Simulation summary

According to HSE06, URhSi5 (P4/mmm, no. 123) has a volume per atom of 15.6 A^3/atom.